Simulation summary

Q: What does HSE give for the tetragonal SrCuCrAs2(100) surface [I-4m2] (4.0 Å slab)?
A: The maximum local spin moment is 3.472 μB.

Q: What does GGA-PBEsol give for an O_{P} center in NiAs-type aluminum phosphide [P6_3/mmc] (site fraction 1/24) (remark: doubtful: two programs disagree under PBEsol)?
A: The substitution energy E_sub is -2.99 eV.

Task: estimate the r²SCAN result for BeCd2HgTe4 [I-42m].
Answer: electron effective mass m* 0.11 m_0

Q: What does rev-vdW-DF2 give for a Zn_{Mg}^{×} center (next to 2 Zn) in orthorhombic SrMg4Zn [Pmma] (24 atoms/cell)?
A: The D(E) averaged from about 0.4 eV below to about 0.4 eV above EF is 0.501 states/eV per atom.

Q: What does r²SCAN give for a V_{B}^{×} center in trigonal La3Rh9B2Ge [P-3m1] (30-atom supercell, elemental reference states)?
A: The formation energy E_f is 1.50 eV.

Q: What does rVV10 give for a S_{I} center in tetragonal H4NI (site fraction 1/8)?
A: The calculated width of the largest electronic gap close to EF is 2.210 eV and the calculated gap between the highest occupied and lowest unoccupied levels is 0.851 eV.

Q: What does HISS give for an In_{Ru}^{×} center in tetragonal LaRuIn5 [P4/mmm] (28 atoms/cell)?
A: The D(E) averaged from about 0.4 eV below to about 0.4 eV above EF is 0.325 states/eV per atom.

Task: estimate the r²SCAN result for rhombohedral InAl3BAs5 [R3m].
Answer: a 3.961 Å, c 49.00 Å, ρ 4.349 g/cm3, mean distance to the closest neighbouring atom 2.368 Å and shortest interatomic contact 2.076 Å